DFT results

ordered Ba0.5Sr0.5ZrO3 in Imm2, uniaxial [100] strain of +1% by AM05 → electron effective mass 0.66 mₑ
CuGaSe2 in Ibam by r²SCAN+D3(BJ) → electron effective mass 0.45 mₑ
C4H5N3O2 in P1 by EV93 (remark: doubtful) → electron effective mass 3.34 mₑ
C10H6Cl2N2S2 in P-1 by r²SCAN+D3(BJ) → electron effective mass 0.93 mₑ
C7H9NO2S in P1, pressure: 1 GPa by SCAN+rVV10 (remark: doubtful) → electron effective mass 2.05 mₑ
BiOF in R-3m, +3% shear strain between [1-100] and [0001] by rVV10 → electron effective mass 0.51 mₑ
NaAs3O4I2 in Amm2 by PBEsol → electron effective mass 0.25 mₑ
ordered AgAlS1.5Te0.5 in C2, uniaxial [001] strain of +1.6% by HSE06 → electron effective mass 0.22 mₑ
C8H5ClN4 in P-1, -0.5% biaxial strain in the (001) plane by rVV10 → electron effective mass 1.62 mₑ
Bi2Ge2O7 in Fd-3m, -1.2% uniaxial strain along [001] by HSE06 → electron effective mass 0.45 mₑ
Ba3RhC3N3 in P63/m, pressure: 4 GPa by PBEsol → electron effective mass 0.71 mₑ
Ta2O5 in C2/m, +2.4% [001] uniaxial strain, lateral dimensions fixed by HSE06 → electron effective mass 0.72 mₑ
CsH in Pm-3m, biaxially strained by +3% in the (111) plane, cell otherwise fixed by PBEsol (remark: doubtful) → electron effective mass 0.36 mₑ
CsRbPdGe2 in P-6m2 by PBEsol → electron effective mass 0.33 mₑ
RhBiSe in P213, at 3 GPa by TASK (remark: doubtful: the result may have an error that comes from the set-up or the analysis) → electron effective mass 0.66 mₑ
C8O4Te2 in Pca21 by rVV10 → electron effective mass 1.92 mₑ
C4H8N3O4P in P1, pressure: 3 GPa by LMBJ (remark: doubtful) → electron effective mass 3.27 mₑ
C9H5N in P-1, pressure: 2 GPa by r²SCAN+D3(BJ) (remark: doubtful) → electron effective mass 2.72 mₑ
Li3Y3Pd2PtSi3 in Imm2 by r2SCAN (remark: doubtful) → electron effective mass 0.74 mₑ
InGa4AlN6 in P3 by PBEsol → electron effective mass 0.17 mₑ
RaAgSF in P4/nmm, uniaxial [001] strain of -1.5% by r2SCAN → electron effective mass 0.31 mₑ
C14H14N4O4 in P-1 by rVV10 (remark: doubtful) → electron effective mass 3.75 mₑ
Cs4SnO4 in C2/m by r2SCAN → electron effective mass 0.44 mₑ
cubic Hf3N4, uniaxial [111] strain of +1.2% by PBEsol → electron effective mass 0.36 mₑ
Cs2HfBr5I in I4mm by LAK (remark: doubtful) → electron effective mass 1.55 mₑ
SrO in P63/mmc, -1% biaxial strain in the (11-20) plane by PBEsol (remark: doubtful) → electron effective mass 0.69 mₑ [expt.: unstrained SrO (Fm-3m): electron mass = 0.77 m_e (polaron, Hall mobility)]
C6H4S4 in P-1, at 1 GPa by r²SCAN+rVV10 (remark: doubtful) → electron effective mass 2.46 mₑ
Ag2CuPO4 in P1 by BEEF-vdW → electron effective mass 0.91 mₑ
Ba2N6BrF in Pm by PBEsol → electron effective mass 0.98 mₑ
CdS in P63mc by r2SCAN → electron effective mass 0.14 mₑ [expt.: CdS (wurtzite, zincblende): electron mass = 0.21 m_e (300 K)]
wolframite-type GaTaO4 by PBEsol → electron effective mass 0.90 mₑ
wolframite-type MgWO4 in P2/c, -0.5% biaxial strain in the (001) plane by mTASK → electron effective mass 2.85 mₑ